{"compound": "a 4-atom Ta cluster on monolayer MoSe2", "system": "lowest flat-lying form", "method": "r2SCAN+rVV10", "remark": "the flat form isn't level", "r_min(Ta-Ta) within the cluster [Å]": 2.46, "shortest adsorbate–Se(surface) distance [Å]": 2.53, "Q_Bader of the cluster [e]": 1.61, "total Hirshfeld spin moment of the cluster [μB]": 1.0, "E_adh (vs. isolated cluster at its as-adsorbed geometry, positive if bound) [eV]": 4.41}